crystal	space group	case	functional	remark	result
AcGaF₆	R3̄m	(112̄0) surface plane, 7.1 Å film	HISS	-	calculated band gap E_g 9.62 eV
InCl₃	-	free-standing 2D crystal	HSE03	-	electron affinity 3.88 eV
Zn₂SnSe₄	P4̄2m	neutral missing selenium atom (v_Se), 28-atom cell	r2SCAN meta-GGA	-	mean radial shift ⟨Δr⟩ of the defect's first neighbours (negative if inward) 0.176 Å; largest host-atom relaxation distance 0.519 Å
ordered Sn₀.₅Ge₀.₅Te	Pmc2₁	free-standing 2D crystal, 2 layers	rVV10	doubtful: the cells may differ in a second way, such as a distortion that only some of them made, so their differences needn't come from the stated change	electron affinity 3.57 eV
Mg6Cd9Bi2Se13	Cm	middle pair	BEEF-vdW	doubtful: it includes the strain energy of another functional's geometry	pair interaction energy (negative = attractive) -0.041 eV
ZrIr2Co	C2/m	-	HSE06 hybrid DFT	-	V/N 14.4 Å³/atom
RbInAs	C2/m	silicon-for-indium substitution (Si_In), 1 in 12	r2SCAN meta-GGA	-	calculated largest gap near E_F 0.376 eV; calculated E_gap (HOMO-LUMO) 0.000 eV
Ag₂CrGaF₈	Cmmm	(010) surface plane, 3.8 Å film	HSE06 hybrid DFT	-	E_vac − E_VBM 8.11 eV